First-principles data

1. bilayer of WSSe (S-W-Se from the bottom) on WSSe (Se-W-S from the bottom) sliding from AbA BcB to AbA CaC stacking, sites lettered from the bottom, anions in capitals: r2SCAN+rVV10 (remark: not checked against measurements) E_barrier/A for interlayer sliding 1.680 meV Å⁻², maximum lateral force per unit area during interlayer sliding 455 MPa, monolayer 2D elastic constant C11 145.4 N/m, monolayer 2D elastic constant C12 30.0 N/m